Simulation summary

(0001) Y₃N₂H₃ surface [R3̄m] | r²SCAN | work function Φ: 3.67 eV
(101̄1) Pt₄YB surface [P6/mmm] | r²SCAN | work function Φ: 4.48 eV